DFT results

crystal & system & functional & remark & total ionization cross section at an incident electron energy of 100 eV [Å²] & total ionization cross section at an incident electron energy of 200 eV [Å²] & total ionization cross section at an incident electron energy of 500 eV [Å²] & total ionization cross section at an incident electron energy of 1000 eV [Å²] \\
\hline
gaseous TiHCl3 & name: trichlorohydridotitanium & binary-encounter-Bethe (BEB) theory on Hartree-Fock orbitals with an ωB97M-V threshold & not checked against measurements; Hartree-Fock's electronic state may differ from DFT's & 11.7 & 9.28 & 5.42 & 3.28 \\
gaseous SiCl3(OSiMe3) & name: trichloro(trimethylsiloxy)silane & binary-encounter-Bethe (BEB) theory on Hartree-Fock orbitals with an ωB97M-V threshold & not checked against measurements & 23.1 & 18.2 & 10.6 & 6.38 \\